{"formula": "Cd5Hg2S6Se", "sg": "Imm2", "xc": "HSE06", "d_max from Se to its first coordination shell [Å]": 2.652}
{"formula": "ordered Mg0.4Zn0.6S0.2Te0.8", "sg": "R3m", "case": "+1.5% biaxial strain in the (11-20) plane", "xc": "MS-B86bl", "theoretical smallest direct gap [eV]": 1.391}
{"formula": "LuCo2Ge2", "sg": "Fmmm", "xc": "PBEsol", "density of states within about 0.4 eV of the Fermi energy [states/eV per atom]": 0.651, "frequency of the highest optical mode at Γ in the computed cell [cm^-1]": 332.9}
{"formula": "InLaY2O", "sg": "P4/mmm", "xc": "PBEsol", "lowest zone-centre optic mode frequency (negative when imaginary) [cm^-1]": 82.59, "phonon resistivity ρ_ph perpendicular to c at room temperature [μΩ·cm]": 25.82, "λ_ep": 0.367, "electronic mean free path at room temperature [nm]": 6.481}
{"formula": "ordered Al0.5In0.5GaS2Se", "sg": "P1", "case": "+1.6% uniaxial strain along [010]", "xc": "HSE06", "cell volume per atom [Å^3/atom]": 24.6}
{"formula": "RuCrTa2", "sg": "Fm-3m", "xc": "rMS-RPBEl", "density of states within about 0.2 eV of the Fermi energy [states/eV per atom]": 0.277, "mean Fermi velocity ⟨v_F⟩ [10⁵ m/s]": 4.960}
{"formula": "KIF2", "sg": "P6_3/mmc", "xc": "PET-MAD-S 1.6 (machine-learned potential)", "C11 [GPa]": 33.56, "C12 [GPa]": 10.81, "C13 [GPa]": 13.82, "C33 [GPa]": 31.73, "C44 [GPa]": -6.46}
{"formula": "Y4Sr2BaO9", "sg": "R3", "xc": "evGW0@PBEsol", "theoretical bandgap energy [eV]": 5.13}
{"formula": "SnGaSe3", "sg": "P-31m", "case": "-0.75% biaxial strain in the (0001) plane", "xc": "r2SCAN+rVV10", "cell volume per atom [Å^3/atom]": 25.6}
{"formula": "Ni4Fe", "sg": "Immm", "xc": "PBEsol", "formation enthalpy [eV per atom]": -0.03}
{"formula": "BeHg3S4", "sg": "I-42m", "case": "-1% biaxial strain in the (001) plane", "xc": "PET-OMAD-S (machine-learned potential)", "cell volume per atom [Å^3/atom]": 21.6}
{"formula": "VMgO3", "sg": "Cmcm", "xc": "HISS", "harmonic average of the effective mass of holes over crystal directions [m0]": 4.026, "Voigt–Reuss–Hill shear modulus [GPa]": 40.63, "Young's modulus (Voigt–Reuss–Hill average) [GPa]": 110.0, "largest local magnetic moment (spin contribution) [μ_B]": 0.782, "ν (Hill average)": 0.354, "isotropic aggregate V_P [km s⁻¹]": 7.758}
{"formula": "CuMoCa2N2", "sg": "Pmmm", "xc": "PET-OMat-S (machine-learned potential)", "remark": "without LO-TO splitting", "highest-frequency Γ mode without LO–TO splitting [cm^-1]": 762}
{"formula": "ZnNaCl3", "sg": "R-3", "case": "on the lattice of NaMnCl3", "xc": "PBEsol+U+SOC", "theoretical bandgap energy [eV]": 3.93}
{"formula": "NiMn2Cr", "sg": "P4/mmm", "case": "+0.75% uniaxial strain along [100]", "xc": "PBEsol", "remark": "doubtful", "lowest zone-centre optic mode frequency (negative when imaginary) [cm^-1]": 187.3}
{"formula": "ZrCdAg2O4", "sg": "I-4", "xc": "PBEsol", "formation enthalpy [eV per atom]": -1.37}
{"formula": "PtTiSSe3", "sg": "Pm", "xc": "r2SCAN+D3(BJ)", "theoretical smallest direct gap [eV]": 0.604}
{"formula": "Pt2PdSrO6", "sg": "Cmmm", "xc": "SOGGA", "remark": "without LO-TO splitting", "highest-frequency Γ mode without LO–TO splitting [cm^-1]": 674}
{"formula": "Zn2RuSc2", "sg": "I4/mmm", "xc": "PBEsol", "remark": "without LO-TO splitting", "highest-frequency Γ mode without LO–TO splitting [cm^-1]": 309}
{"formula": "LiNO3", "sg": "R-3c", "xc": "evGW0@PBEsol", "theoretical bandgap energy [eV]": 7.63}
{"formula": "Ti4Si2CN", "sg": "P-3m1", "xc": "HSE06", "formation enthalpy [eV per atom]": -1.10}
{"formula": "CoCaS2O8", "sg": "C2/m", "xc": "HSE06", "net magnetic moment μ [Bohr magnetons per atom]": 0.25}
{"formula": "GeSi4", "sg": "C2/m", "xc": "LDA", "cell volume per atom [Å^3/atom]": 20.2}
{"formula": "Ba2Cu3S5", "sg": "Cmmm", "xc": "PBEsol", "lattice parameter a [Å]": 4.582, "b-axis lattice constant [Å]": 23.40, "lattice constant c [Å]": 4.295, "ρ_calc [g/cm3]": 4.512, "mean nearest-neighbour distance [Å]": 2.412, "shortest S–X distance (X in the first shell) [Å]": 2.208}